We ran derived from the RPA on formation and cohesion (on PBEsol's orbitals) on Ba2Sb [I4/mmm] and found that its RPA formation energy of the compound per Ba atom is -1.53 eV. We ran derived from the RPA on formation and cohesion (on PBEsol's orbitals) on PtBa2 [R-3m] and found that its RPA formation energy of the compound per Ba atom is -0.93 eV.